compound & symmetry & case & method & remark & net spin magnetization integrated over the cell [μ_B] & maximum site-projected spin moment [μ_B] \\
\hline
Cd3ZnS3Te & P3m1, no. 156 & Ga_{Zn}, 1 in 4 & HSE06 & doubtful & 0.500 & 0.168 \\
InSb & - & Rh_{In}, 1 in 16 & r2SCAN & doubtful & 1.753 & 0.745 \\